Simulation summary

Q: What does DD-RSH-CAM give for β-CsPbBr₃ (+2.4% biaxial strain parallel to (001))?
A: The calculated smallest valence-to-conduction band gap at the same k-point is 3.377 eV.

Task: estimate the PBEsol result for InAlPSb [P3m1] (on the lattice of InGaPSb).
Answer: Voigt–Reuss–Hill shear modulus 28.61 GPa, Hill-averaged Young's modulus 74.38 GPa, elastic stiffness c11 103.9 GPa, elastic stiffness c12 45.42 GPa, elastic stiffness c13 33.25 GPa and elastic stiffness c33 125.7 GPa

Q: What does PBEsol give for FeSi₂ [Cmce, orthorhombic] (biaxially strained by -3% in the (010) plane, cell otherwise fixed) (remark: doubtful: two programs disagree under PBEsol)?
A: The me* is 4.06 m0.

Q: What does PBEsol+SOC give for VMoMnGe [F4̄3m, cubic] (remark: not the ground state; doubtful)?
A: The DOS within ~0.2 eV of EF is 0.827 states/eV per atom, the max. atomic spin moment ms is 1.884 μB and the largest orbital moment magnitude on any atom is 0.042 μB.

Task: estimate the r2SCAN+rVV10 result for CoPtNi₂Si₄ [Pm, monoclinic] (remark: doubtful: it includes the strain energy of another functional's geometry).
Answer: heat of formation -0.54 eV per atom

Task: estimate the SOGGA result for Nb₅MoCo₄ [P4/mmm, tetragonal].
Answer: V/N 14.2 Å3/atom

Task: estimate the r2SCAN result for CrSn₁₂ [Im3̄, cubic] (remark: without LO-TO splitting).
Answer: highest phonon wavenumber at q = 0 (without LO–TO splitting) 107 cm⁻¹

Task: estimate the M06-SX result for PbMoSe₃Te [Pm, monoclinic].
Answer: DOS within ~0.2 eV of EF 0.276 states/eV per atom